tetragonal Ba2CaZn2 [P4/mbm] by r2SCAN meta-GGA → quadrupole coupling size (Ca) 1.73 MHz, highest NQR line (Ca) 0.370 MHz, field gradient Vzz (Zn) 3.70 ×10²¹ V/m², field gradient's asymmetry (Zn) 0.28, quadrupole coupling size (Zn) 10.9 MHz, highest NQR line (Zn) 3.23 MHz